First-principles data

With hybrid DFT (HSE06), we obtain for Ta2NbWRu2 in Cmmm (at 10 GPa) a calculated band gap of 0.0 eV.